First-principles data

## a-In-Ga-O (cation ratio In:Ga = 2:1), O atom (bonded to 1 In and 2 Ga; 2.73 Å from the defect) at an O vacancy holding two H (charge +2; as one H on metal and a hydroxyl; the missing O was bonded to 1 In and 2 Ga; nearest metals Ga at 1.8 Å, Ga at 2.0 Å, In at 2.6 Å, In at 3.3 Å and In at 3.3 Å)
DFT-r2SCAN results
remark: not checked against measurements; a learned potential made the glass; includes a lasting rearrangement of the glass; without the cell's charged background, about 0.2 eV higher per unit of positive charge; with the core hole its sign may differ
initial-state O 1s binding-energy shift (relative to its element's mean in the defect-free film): -0.23 eV
initial-state O 1s binding-energy shift (relative to the same atom without the defect): 0.04 eV

## Ir diffusion along the [1-210] symmetric tilt boundary with a (10-12) boundary plane in hcp Ru
RPBE results
remark: the same calculation in r2SCAN missed its lab check
segregation energy from its most stable site in bulk Ru (negative if bound): 0.03 eV

## Ti at the Σ9 (114)[1-10] symmetric tilt grain boundary in bcc W, substituting for W 3.6 Å from the boundary plane, one solute atom per 0.85 nm²
DFT-r2SCAN results
remark: this method missed its lab check
segregation energy from a substitutional site in bulk W (negative if bound): 0.25 eV

## hydroxylated hexagonal La2O3(0001), with 10.0 OH per nm², surface O atom (bonded to 3 La, and to Si of the adsorbate; 0.2 Å below the adsorbate-free surface's top heavy atom) beside the adsorbed product of the step O-H* + Si2Cl6 → O-Si(SiCl3)Cl2* + HCl (SiCl3 = trichlorosilyl), coverage 0.83 per nm²
r2SCAN ΔSCF on r2SCAN+rVV10 geometries results
remark: its lab check passed, but had no case like this; one of several forms of this termination; the surface is metastable, as it has a lower form; the substrate's O line converged slowly; the product may have lower forms
initial-state part of the O 1s shift (relative to the substrate's own line): 1.05 eV

## reaction Cu(hfac)2* → Cu(hfac)* + hfac* on Al-terminated θ-CuAl2(001) precovered with 21.9 Cu per nm², 1.83 nm² cell, hfac: hexafluoroacetylacetonate
rev-vdW-DF2 results
remark: this method missed its lab check on clean surfaces' barriers; the surface itself rearranges; counts from the reactant's rearranged layer; the layer is metastable; only an estimate, as no saddle converged
energy of the transition state relative to the gas-phase reactant: -2.78 eV

## a-Ga-Zn-O (cation ratio Ga:Zn = 1:2), O vacancy (charge +1)
DFT-r2SCAN results
remark: not checked against measurements; a learned potential made the glass; such forms are almost never the stable ones; some sites may ionize in a larger cell; some sites aren't minima in HSE06
standard deviation of the whole ESR pattern from In, Ga and H hyperfine splittings (mean over 29 sites): 51.4 mT
standard deviation of the whole ESR pattern from In, Ga and H hyperfine splittings (lowest of 29 sites): 1.1 mT
standard deviation of the whole ESR pattern from In, Ga and H hyperfine splittings (highest of 29 sites): 143.0 mT
scatter (1σ) of the standard deviation of the whole ESR pattern from In, Ga and H hyperfine splittings (over 29 sites): 35.9 mT

## amorphous indium gallium zinc oxide with an atomic ratio of In:Ga:Zn = 2:3:1, O atom (neighbours Ga at 1.88 Å (which has 4 O), In at 2.13 Å (5 O), In at 2.17 Å (6 O); 2.78 Å from the defect) at an O vacancy (charge +2; the missing O was bonded to 2 In, 1 Ga and 1 Zn; nearest metals In at 2.0 Å, Zn at 2.0 Å, In at 2.4 Å, Ga at 2.6 Å and Ga at 3.6 Å)
LAK with a full core hole on r2SCAN geometries results
remark: such values missed their lab check; a learned potential made the glass
shift of the onset of the O K-edge absorption (relative to the same atom without the defect): -0.48 eV
shift of the centroid of the O K-edge absorption (relative to the same atom without the defect): -0.13 eV

## interstitial H near the interface of GeO2 on Ge(111), 6.2 Å into the Ge from interface 1, bonded to 2 Ge at charge +1, bonded to 1 Ge at charge -1
TASK results
remark: one site in one model; the same calculation in HSE06 missed its lab check
transition level above valence band of Ge (+1/-1): 0.25 eV

## tetragonal (P42/nmc) HfO2 with uncompensated vacancies on 1.56% of the O sites, clamped to the polar phase's (001) plane at 0% biaxial strain, in its own lowest orientation, Hf32O63 cell
DFT-PBEsol results
remark: the same calculation in r2SCAN+rVV10 missed its lab check
energy relative to the polar Pca21 film: 78.1 meV per formula unit

## the gas-phase reaction Cu(nacnac)(NH3) → Cu(nacnac) + NH3, nacnac: N,N'-dimethyl-2,4-pentanediiminato
a collision-limit estimate on r2SCAN-D4//PBE0-D3(BJ) results
remark: not checked against measurements
log10 of an upper bound on the high-pressure rate constant in s⁻¹ (200 °C): 8.6
log10 of an upper bound on the high-pressure rate constant in s⁻¹ (300 °C): 10.1
log10 of an upper bound on the high-pressure rate constant in s⁻¹ (400 °C): 11.1

## CoH(PF3)4* dissociation to Co(PF3)4* and H* on the Co/Si-terminated CoSi(100) surface at a preadsorbed Co coverage of 20.5 nm⁻², surface cell area 1.56 nm²
rev-vdW-DF2 results
remark: this method missed its lab check on clean surfaces' barriers; it binds differently on the clean surface; the clean surface's value is doubtful
energy of the transition state less that on the clean surface, both relative to the gas: -0.10 eV

## unmodified gold (111), ordered monolayer of the carboxylic acid C7H6O2 (R-COOH → RCOO* + ½ H2, R = phenyl), coverage 4.58 molecules nm⁻², 2 per surface cell
rev-vdW-DF2 results
remark: not checked against measurements; without the herringbone reconstruction
reaction energy per molecule (from the uncoated surface and the gas, negative if favourable): -0.11 eV
reaction energy per area (from the uncoated surface and the gas, negative if favourable): -0.5 eV/nm²
work function of the uncoated surface: 5.48 eV

## amorphous Ga2O3, Ga atom (with a share of the trapped electrons; neighbours O at 1.87, 1.89 and 1.89 Å; nearest metal Ga at 2.41 Å; 3.21 Å from the defect) at interstitial H (charge -1; as a hydroxyl; nearest metals Ga at 2.4 Å, Ga at 2.6 Å, Ga at 2.6 Å, Ga at 2.7 Å and Ga at 2.8 Å)
r2SCAN ΔSCF results
remark: not checked against measurements; a learned potential made the glass; metals trap two of the electrons; includes a lasting rearrangement of the glass; without the cell's charged background, about 0.2 eV higher per unit of positive charge
core-level Ga 2p binding-energy shift (relative to its element's mean in the defect-free film): -0.72 eV

## diamond (C), boron–beryllium defect pair (B_C–Be_C), charge 0, spin 1/2, about Cs symmetry, nucleus: C with 4 C at 1.53 to 1.56 Å, 2.43 Å from the atom with the most spin
r2SCAN on HSE06 geometries results
remark: probably depends on the cell's size; in a test radical the isotropic part was over 25% off the all-electron value
isotropic ¹³C hyperfine coupling a: 11.9 MHz
axial ¹³C hyperfine coupling b (A∥ = a + 2b): 4.10 MHz

## clean (10-10) facet of AlN, etch step CF3I(g) → CF2 (on 1 Al) + F (on 1 Al) + I (on 1 Al), where the CF2 is held only through its F, with no bond from its C to the surface (CF3I breaking its C-I bond), 0.93 nm² surface cell
transition-state theory on HSE06-D3(BJ)//r2SCAN+rVV10 results
remark: not checked against measurements
log10 of the rate of crossing the barrier in s⁻¹ (from the gas at 1 Torr, per free site, 600 °C): 1.4
log10 of the rate constant of crossing the barrier in s⁻¹ (from the adsorbed state, 25 °C): -7.6
log10 of the rate constant of crossing the barrier in s⁻¹ (from the adsorbed state, 250 °C): 1.1
log10 of the rate constant of crossing the barrier in s⁻¹ (from the adsorbed state, 600 °C): 5.7

## h-BN [P6_3/mmc, No. 194], carbon–vacancy defect pair (C_B–V_N), at the measured lattice, charge +1, spin 1/2, about C2v symmetry, nucleus: B with 3 N at 1.44 to 1.45 Å, 5.16 Å from the atom with the most spin, mean of 2 alike
DFT-HSE06 results
remark: in a test radical the isotropic part was over 25% off the all-electron value
principal ¹¹B hyperfine value (smallest in size): 6.50 MHz
principal ¹¹B hyperfine value (middle in size): 6.60 MHz
principal ¹¹B hyperfine value (largest in size): 9.51 MHz
core-polarization part of the isotropic ¹¹B hyperfine coupling: -0.62 MHz

## zinc-blende GaP [F-43m], Mg on Ga's site next to a vacancy of P, charge -3, spin 1/2, about Cs symmetry, nucleus: Mg with 3 P at 2.59 to 2.64 Å and 3 Ga at 2.80 to 2.95 Å, part of the defect, 2.94 Å from the atom with the most spin
DFT-HSE06 results
quadrupole coupling eQVzz/h of ²⁵Mg: -2.89 MHz
field-gradient asymmetry η: 0.43
net spin on the atom (in its Voronoi cell): 0.068 electrons
net s spin on the atom (in its PAW sphere): -0.001 electrons
net p spin on the atom (in its PAW sphere): 0.004 electrons
net d spin on the atom (in its PAW sphere): 0.003 electrons

## penetration of atomic fluorine into the silicon-terminated (112) surface of tetragonal-phase MoSi2, 4.8 F/nm² (4/cell), weakest-bound adatom, surface → subsurface (≤ 2.15 Å deep), most stable site of each, rest on the surface
rev-vdW-DF2 + harmonic transition-state theory results
remark: not checked against measurements; the highest saddle may be that of a move along the surface; the saddle leads to a state with a displaced host atom
log10 of the rate constant in s⁻¹ (200 °C): -37.9
log10 of the rate constant in s⁻¹ (300 °C): -29.1
log10 of the rate constant in s⁻¹ (400 °C): -22.9

## a-Ga-Zn-O (cation ratio Ga:Zn = 2:1), O atom (bonded to 2 Ga and 1 Zn; 3.85 Å from the defect) (the higher in coupling of 2 such) at interstitial H (charge +1; as a hydroxyl; nearest metals Zn at 2.4 Å, Zn at 2.5 Å, Ga at 2.6 Å, Zn at 2.7 Å and Ga at 3.0 Å)
DFT-r2SCAN results
remark: such values missed their lab check; a learned potential made the glass; includes a lasting rearrangement of the glass
quadrupole coupling C_Q of ¹⁷O: 5.42 MHz
field-gradient asymmetry η: 0.36

## (0001) slab in vacuum with 6 cation layers cleaved from bulk wurtzite GaN (space group P6_3mc), adsorption of NH2⁻ at the positive polar face and H⁺ at the opposite face, each at an areal density of 4 per 35 Å², 2×2 cell
r2SCAN+rVV10 results
remark: not checked against measurements
effective coordination number in cation layer 1 (counted from the polarization's positive face): 4.0
effective coordination number in cation layer 2 (counted from the polarization's positive face): 4.0
effective coordination number in cation layer 3 (counted from the polarization's positive face): 4.0
effective coordination number in cation layer 4 (counted from the polarization's positive face): 4.0
effective coordination number in cation layer 5 (counted from the polarization's positive face): 4.0
effective coordination number in cation layer 6 (counted from the polarization's positive face): 4.0

## hexagonal Ti [P6_3/mmc, No. 194], unsupported 1.27-nm-thick nanosheet with (10-10) faces, made, 10 atomic planes, top and bottom Ti-terminated and truncated 0.85 Å above the next plane, [0001] transport at 300 K
DFT-r2SCAN results
remark: not checked against measurements; magnetic here, unlike the bulk, perhaps spuriously; functionals differ widely on its moments
ballistic conductance per width: 9.00 G₀/nm
ballistic conductance per cross-sectional area: 0.548 ×10¹⁵ S/m²
ratio to the bulk's ballistic conductance per area: 0.800
ratio to the bulk's conductivity (at the same constant relaxation time): 0.659
share of the ballistic conductance in the majority spin channel: 47 %

## a-In-Zn-O (cation ratio In:Zn = 5:1), O atom (bonded to 3 In and 1 Zn; 2.91 Å from the defect) at an O vacancy with one H 4.1 Å away (charge +1; as H on metal; the missing O was bonded to 4 In; the metals nearest to the vacant site are In at 2.2 Å, In at 2.3 Å, In at 2.5 Å, In at 2.7 Å and Zn at 2.9 Å)
DFT-r2SCAN results
remark: not checked against measurements; a learned potential made the glass; without the cell's charged background, about 0.2 eV higher per unit of positive charge; with the core hole its sign may differ
initial-state O 1s binding-energy shift (relative to its element's mean in the defect-free film): 0.00 eV
initial-state O 1s binding-energy shift (relative to the same atom without the defect): 0.02 eV

## slab model of the orthorhombic Pca21 HfO2 (101) surface (free-standing, 8 cation layers), polar axis [001], NH occupying surface O sites at a coverage of 3 per 36 Å² on each face
r2SCAN+rVV10 results
remark: not checked against measurements; the bare film is only metastable; it may have no barrier to the lower form; sensitive to the arrangement of H; only metastable
change in ionisation energy from the bare film (from the bulk band edge, mean of both faces): -0.88 eV

## amorphous indium gallium zinc oxide with an atomic ratio of In:Ga:Zn = 1:1:4, Zn atom (with a share of the trapped electrons; neighbours O at 1.98, 2.04 and 2.07 Å; nearest metal Zn at 2.60 Å; 1.57 Å from the defect) at an O vacancy (charge 0; the missing O was bonded to 4 Zn; nearest metals Zn at 1.6 Å, Zn at 1.9 Å, Zn at 1.9 Å, Zn at 3.0 Å and In at 3.6 Å)
HSE06 ΔSCF on r2SCAN geometries results
remark: not checked against measurements; a learned potential made the glass
core-level Zn 2p binding-energy shift (relative to its element's mean in the defect-free film): -0.18 eV